Computed values

rutile vanadium(IV) oxide (P4₂/mnm, no. 136) by DFT (PBE) -> DOS within ~0.2 eV of EF 0.483 states/eV per atom, spin polarization around the Fermi energy 91.55 %, largest single-site spin moment (m_max) 1.030 μB
MoTiN₂ (P6̄m2, no. 187), (112̄0) surface, slab thickness = 8.5 Å by DFT (PBEsol) -> DOS within ~0.2 eV of EF 0.526 states/eV per atom
WC-type niobium(III) nitride (P6̄m2, no. 187), (112̄0) surface, slab thickness = 4.4 Å by r2SCAN meta-GGA -> DOS within ~0.2 eV of EF 0.781 states/eV per atom
CuIr₂ (I4/mcm, no. 140), (101) surface, slab thickness = 5.3 Å by DFT (PBE) -> DOS within ~0.2 eV of EF 1.201 states/eV per atom
TaNbAsP (Imm2) by vdW-DF-cx -> DOS within ~0.2 eV of EF 0.180 states/eV per atom
PdPtSi (C2/m, no. 12), (010) surface, slab thickness = 7.9 Å by DFT (PBE) -> DOS within ~0.2 eV of EF 0.544 states/eV per atom
NiRhAs (P4/nmm, no. 129), (100) surface, slab thickness = 8.9 Å by DFT (PBEsol) -> DOS within ~0.2 eV of EF 0.542 states/eV per atom
W₄Nb (Fmmm, no. 69) by DFT (PBEsol) -> DOS within ~0.2 eV of EF 0.412 states/eV per atom
HfMoSi (Pnma), (010) surface, 3.5 Å film by DFT (PBEsol) -> DOS within ~0.2 eV of EF 0.804 states/eV per atom
SnAl₃ (I4/mmm, no. 139), (100) surface, slab thickness = 10.6 Å by r2SCAN meta-GGA -> DOS within ~0.2 eV of EF 0.382 states/eV per atom
Ta (Im-3m), (110) surface, 4.6 Å film by DFT (PBEsol) -> DOS within ~0.2 eV of EF 1.490 states/eV per atom
NiFeMn (P3m1, no. 156), (112̄0) surface, slab thickness = 3.6 Å by DFT (PBEsol) (remark: doubtful) -> DOS within ~0.2 eV of EF 1.806 states/eV per atom
CsCl-type AuLu, (110) surface, slab thickness = 7.4 Å by r2SCAN meta-GGA (remark: doubtful) -> DOS within ~0.2 eV of EF 0.686 states/eV per atom
face-centered cubic elemental rhodium, (311) surface, slab thickness = 4.6 Å by r2SCAN+rVV10 -> DOS within ~0.2 eV of EF 1.825 states/eV per atom
Cu3Zn (R-3m), (11-20) surface, 6.4 Å film by DFT-LDA -> DOS within ~0.2 eV of EF 0.370 states/eV per atom
NiCoSi₄ (R3̄m, no. 166) by DFT (PBE) -> DOS within ~0.2 eV of EF 0.190 states/eV per atom